Calculations on a 2D sheet of β-PbO (1 layer) with DFT-LDA yield a cleavage energy of 0.3 J/m2.

With r2SCAN+D3(BJ), we obtain for a 2D sheet of tungstenite (WS2) [P63/mmc] (3 layers) a cleavage energy of 0.5 J/m2.